Te2As2S, two-dimensional (2D) nanosheet, parallel bilayer, Te-on-S stacking / rVV10 / ionization energy 5.1 eV
PrFeGe3 in I4mm / r2SCAN / magnetic moment 0.5 μB/atom
Zr2V3W in R-3m / r²SCAN+rVV10 / enthalpy of formation 0.0 eV/atom
Sc2B in Fd-3m / PBEsol / volume 20 Å³ per atom
V2IrRh in Cmmm, 2 + 2 superlattice / MS1 (remark: doubtful: it includes the strain energy of another functional's geometry) / enthalpy of formation -0.5 eV/atom
PtAuAg2 in R3m / PBEsol / calculated energy gap 0.0 eV
HfRhPdAg in Pmmm / r2SCAN / ρ_calc 12.86 g/cm^3 / mean nearest-neighbor separation 2.737 Å / unit cell dimension a 3.702 Å / b-axis lattice constant 4.033 Å / cell length c 4.288 Å / mean bond length at the Hf site for 12-fold coordination 2.838 Å
Cd4SSeTe2 in I-4 / PBEsol / electron effective mass m* 0.06 m_e
CuRuAl2 in P4/mmm, 1:1 superlattice / PBEsol / D(E) averaged from about 0.4 eV below to about 0.4 eV above E_F 0.302 states/eV per atom
MoFePt2 in P4/mmm / EAM (force field) / B_0 201 GPa
ZrSnO4 in Cmmm, 1:1 superlattice / LDA / calculated energy gap 1.9 eV
MnNbCo4 in Pmma, 2 + 2 superlattice / r2SCAN / mean bond length at the Mn site for 16-fold coordination 2.795 Å
Pt2AgIn in P4/mmm / MACE-MPA-0 (machine-learned potential) / B_0 140 GPa
LiNaTaNbSe6 in Cm, 1:1 superlattice / r2SCAN / ρ_calc 3.753 g/cm^3 / mean nearest-neighbor separation 2.464 Å / unit cell dimension a 11.54 Å / b-axis lattice constant 7.395 Å / cell length c 8.064 Å / lattice angle β of the conventional cell 90.12 degrees
ScSeF in P4/nmm / mBJ / orientationally averaged effective hole mass (harmonic average) 0.519 m_e
Ta2V in P4/mmm / r²SCAN+D3(BJ)-ATM / D(E) averaged from about 0.4 eV below to about 0.4 eV above E_F 1.430 states/eV per atom
Fe3Si in Pm-3n / LDA / enthalpy of formation -0.3 eV/atom; vs experimental value: Fe3Si (Fm-3m): formation enthalpy -93.8 kJ/mol, or -0.243 eV/atom (298 K)
PdPtSi in P4/nmm, 1 + 1 superlattice / LDA / calculated energy gap 0.0 eV
MnCoFe6Pd2Ni2 in Pm, 2 + 2 superlattice / HSE06 (remark: doubtful: it includes the strain energy of another functional's geometry) / enthalpy of formation 0.0 eV/atom
TaPd2Ni in I4/mmm / r²SCAN+rVV10 / D(E) averaged from about 0.4 eV below to about 0.4 eV above E_F 0.424 states/eV per atom
K2AlInSb2 in P21/m, 4:4 superlattice / HSE06 / mean bond length at the In site for 4-fold coordination 2.913 Å / mean bond length at the Al site for 4-fold coordination 2.774 Å
TiCoRhSi in Cmmm, 2 + 2 superlattice / PBEsol / volume 12 Å³ per atom
TlRbLi2Te2 in P4mm / r2SCAN / orientationally averaged effective hole mass (harmonic average) 0.451 m_e
CoRu2Sb in P4/mmm / LDA (remark: not the ground state) / D(E) averaged from about 0.4 eV below to about 0.4 eV above E_F 1.419 states/eV per atom / DOS spin polarization near E_F -33.33 % / maximum spin magnetic moment on a single atom 0.978 μB